Computed values

crystal, symmetry, case, theory, result
TiTa3Co8, P3m1, -0.75% uniaxial strain along [0001], LDA, cell length a 4.652 angstrom; c-axis length 7.515 angstrom; ρ_calc 12.52 g cm⁻³; mean nearest-neighbour distance 2.435 angstrom; d_min(Co–first shell) 2.301 angstrom; d_max from Co to its first coordination shell 2.350 angstrom
K2MnFeF6, P2_1/m, -, PBE+U, magnetic moment per atom 0.00 μB/atom
YCuF2Cl2, P4mm, -, r2SCAN+rVV10, formation energy from the elements -2.60 eV per atom
rhodochrosite (MnCO3), R-3c, -1% uniaxial strain along [11-20], PBE+U, magnetic moment per atom 0.00 μB/atom